1. thallium(I) arsenate (space group P$\bar{4}$3m): DFT-r2SCAN theoretical density 7.43 g/cc, crystal binding energy relative to isolated atoms 3.61 eV per atom, density of states at the Fermi energy 0.06 per eV per atom
2. TaCoB (space group Pnma): DFT-r2SCAN theoretical density 12.90 g/cc, energy above the lowest-energy combination of other phases 41 meV atom⁻¹, crystal binding energy relative to isolated atoms 6.86 eV per atom, density of states at the Fermi energy 0.64 per eV per atom
3. CaO$_{6}$ (space group Fddd): DFT-r2SCAN theoretical density 2.72 g/cc, crystal binding energy relative to isolated atoms 3.48 eV per atom
4. CsAgMnF$_{6}$ (space group F$\bar{4}$3m): r2SCAN+U theoretical density 4.36 g/cc, energy above the lowest-energy combination of other phases 34 meV atom⁻¹
5. LiFeScS3 (space group Cmc21): r2SCAN+rVV10 theoretical density 2.95 g/cc, energy above the lowest-energy combination of other phases 103 meV atom⁻¹, crystal binding energy relative to isolated atoms 4.77 eV per atom
6. FeVTe$_{3}$ (space group P2$_{1}$/m): r2SCAN+rVV10 theoretical density 6.25 g/cc, energy above the lowest-energy combination of other phases 68 meV atom⁻¹, crystal binding energy relative to isolated atoms 3.77 eV per atom, density of states at the Fermi energy 0.20 per eV per atom
7. bismuth oxysulfide (space group Pnnm): DFT-r2SCAN theoretical density 8.87 g/cc, energy above the lowest-energy combination of other phases -29 meV atom⁻¹, crystal binding energy relative to isolated atoms 3.68 eV per atom
8. antifluorite dipotassium oxide: r2SCAN+rVV10 theoretical density 2.48 g/cc, energy above the lowest-energy combination of other phases -214 meV atom⁻¹, crystal binding energy relative to isolated atoms 2.78 eV per atom; vs experiment: density = 2.32 g/cm³ (CaF2 type), cohesive energy = 2.72 eV per atom (heats of formation)
9. gamma′-Ni3Al (space group Pm-3m): BEEF-vdW theoretical density 7.31 g/cc, density of states at the Fermi energy 0.82 per eV per atom; vs experiment: density = 7.5 g/cm³
10. LiCa2Ir2 (space group C2/c): DFT-r2SCAN theoretical density 7.66 g/cc, crystal binding energy relative to isolated atoms 4.33 eV per atom, density of states at the Fermi energy 0.432 per eV per atom
11. SnICl (space group Pnma): optB86b-vdW theoretical density 5.01 g/cc, energy above the lowest-energy combination of other phases -8 meV atom⁻¹
12. Ca$_{4}$Ni$_{3}$C$_{5}$ (space group C2/m), no spin: DFT-r2SCAN theoretical density 3.32 g/cc, crystal binding energy relative to isolated atoms 5.26 eV per atom, density of states at the Fermi energy 0.17 per eV per atom